Within PET-OMat-S (machine-learned potential), the manganese zinc fluoride MnZnF4 (space group P1, #1) (remark: not the ground state) is found to have a ΔE relative to the Pnc2 configuration of 0.387 meV per atom.
Within DFT (LDA), GaVSe4 (space group P-1) (remark: doubtful: it includes the strain energy of another functional's geometry) is found to have a ΔE relative to the Pnc2 configuration of -14.35 meV per atom.